According to DFT-HSE06, interstitial carbon close to the interface of nitridated SiO2 on the polar faces of 4H-SiC (0.6 Å into the amorphous SiO2 from interface 2, the C face, (000-1), of 4H-SiC against nitrided SiO2, bonded to 1 N + 1 O + 1 Si at charge +2, bonded to 1 N + 1 O + 2 Si at charge -2) (remark: one site in one model; includes a wider rearrangement of the stack; this method missed its lab check) has a vertical transition level for charge 0 to -1 above the VBM of 4H-SiC of 3.69 eV, a structural relaxation energy after vertical charging, q = 0 to q = -1 of 0.72 eV, a vertical transition level for charge -1 to 0 above the VBM of 4H-SiC of 2.04 eV, a structural relaxation energy after vertical charging, q = -1 to q = 0 of 0.93 eV and an offset ΔQ of the potential energy minima in the configuration coordinate diagram, 0/-1 of 1.4 amu^½ Å.